Calculated properties

Pd<sub>2</sub>YB<sub>2</sub>C (space group I4/mmm)
functional: AM05
formation energy from the elements: -0.5 eV atom⁻¹

Ni<sub>2</sub>FeMnP<sub>2</sub> (space group Pmn2<sub>1</sub>)
functional: PBEsol
remark: doubtful: it includes the strain energy of another functional's geometry
formation energy from the elements: -0.6 eV atom⁻¹

B2NP (space group P-6m2)
functional: PET-OMAD-S (machine-learned potential)
remark: doubtful: it includes the strain energy of another functional's geometry
formation energy from the elements: 0.1 eV atom⁻¹

SnZrCaPbO<sub>6</sub> (space group F-43m)
functional: MACE-MPA-0 (machine-learned potential)
formation energy from the elements: -2.4 eV atom⁻¹

ZrSiC<sub>2</sub> (space group R3m)
functional: PBEsol
formation energy from the elements: 0.0 eV atom⁻¹

Ba4ICl7 (space group Pm)
functional: LDA
formation energy from the elements: -2.7 eV atom⁻¹

Mo<sub>5</sub>B<sub>6</sub> (space group Cmmm)
functional: r²SCAN+rVV10+SOC
remark: doubtful: it includes the strain energy of another functional's geometry
formation energy from the elements: -0.5 eV atom⁻¹

MgSiN<sub>2</sub> (space group P-6m2)
functional: PBEsol+D3(BJ)
formation energy from the elements: 0.3 eV atom⁻¹

Mn5Si3-type Nb<sub>5</sub>Si<sub>3</sub>
functional: r²SCAN
remark: doubtful: it includes the strain energy of another functional's geometry
formation energy from the elements: -0.6 eV atom⁻¹
experimental value: Nb5Si3 (I4/mcm): formation enthalpy = -452.2 kJ/mol, or -0.5858 eV/atom

B<sub>2</sub>AsSb (space group R3m)
functional: r²SCAN
remark: doubtful: it includes the strain energy of another functional's geometry
formation energy from the elements: 0.2 eV atom⁻¹

ordered Hf<sub>0.5</sub>Zr<sub>0.5</sub> (space group P-6m2)
functional: LAK
remark: doubtful: it includes the strain energy of another functional's geometry
formation energy from the elements: 0.1 eV atom⁻¹

Cr6CoCu (space group P-6m2)
functional: WC
remark: doubtful: it includes the strain energy of another functional's geometry
formation energy from the elements: 0.3 eV atom⁻¹

NbTaY<sub>3</sub>La<sub>3</sub>Se<sub>14</sub> (space group P1)
functional: PBEsol
formation energy from the elements: -1.5 eV atom⁻¹

CrTaN<sub>2</sub> (space group Pmm2)
functional: r²SCAN
remark: doubtful: it includes the strain energy of another functional's geometry
formation energy from the elements: -0.8 eV atom⁻¹

NbYO<sub>4</sub> (space group P-4m2)
functional: PBE
formation energy from the elements: -3.0 eV atom⁻¹

ordered GaSe<sub>0.75</sub>S<sub>0.25</sub> (space group P3m1)
functional: PET-OMAD-S+D3(BJ) (machine-learned potential)
formation energy from the elements: -0.6 eV atom⁻¹

IrCo3 (space group Pmm2)
functional: MACE-MPA-0 (machine-learned potential)
formation energy from the elements: 0.0 eV atom⁻¹

Zn<sub>2</sub>MgO<sub>3</sub> (space group C2), 50% unlike-species pairs, C2 ordering
functional: MACE-MPA-0 (machine-learned potential)
formation energy from the elements: -2.0 eV atom⁻¹

CuH<sub>2</sub> (space group P4<sub>2</sub>/mnm)
functional: PBE
formation energy from the elements: 0.3 eV atom⁻¹

Ga<sub>5</sub>CdLi<sub>6</sub> (space group P3m1)
functional: PBEsol
formation energy from the elements: -0.3 eV atom⁻¹

ordered Hf<sub>0.5</sub>Zr<sub>0.5</sub>N (space group P-6m2)
functional: PBE
formation energy from the elements: -1.7 eV atom⁻¹

rhombohedral AlBiO<sub>3</sub> (space group R3c)
functional: PBE
formation energy from the elements: -2.1 eV atom⁻¹

Al<sub>2</sub>ScLaO<sub>6</sub> (space group R32)
functional: r²SCAN
formation energy from the elements: -3.5 eV atom⁻¹

Mg5Zn3Se6Te2 (space group P1), P1 order with 50% unlike pairs
functional: PET-MAD-S 1.6+D3(BJ) (machine-learned potential)
formation energy from the elements: -1.1 eV atom⁻¹

CsPbI2Br (space group Pmmm), started as Pmmm
functional: revPBE+D3(BJ)
formation energy from the elements: -1.6 eV atom⁻¹

ScGe<sub>2</sub>InTe<sub>5</sub> (space group P3m1)
functional: LDA
remark: doubtful: it includes the strain energy of another functional's geometry
formation energy from the elements: -0.4 eV atom⁻¹

AsNbO<sub>4</sub> (space group Cmcm)
functional: WC
remark: doubtful: it includes the strain energy of another functional's geometry
formation energy from the elements: -1.9 eV atom⁻¹

CoTiTe<sub>4</sub> (space group P2/m)
functional: BLYP
remark: doubtful: it includes the strain energy of another functional's geometry
formation energy from the elements: -0.2 eV atom⁻¹

Ti<sub>2</sub>CTe<sub>2</sub> (space group I4/mmm)
functional: LDA
formation energy from the elements: -0.5 eV atom⁻¹

Sn2SrCaHf4O12 (space group I4/mmm)
functional: MACE-MPA-0 (machine-learned potential)
formation energy from the elements: -3.1 eV atom⁻¹

Cr<sub>2</sub>PGe (space group P-6m2)
functional: LDA
remark: doubtful: it includes the strain energy of another functional's geometry
formation energy from the elements: -0.3 eV atom⁻¹

Bi<sub>5</sub>Sb<sub>3</sub>S<sub>12</sub> (space group Pm)
functional: PET-OMAD-S (machine-learned potential)
formation energy from the elements: -0.4 eV atom⁻¹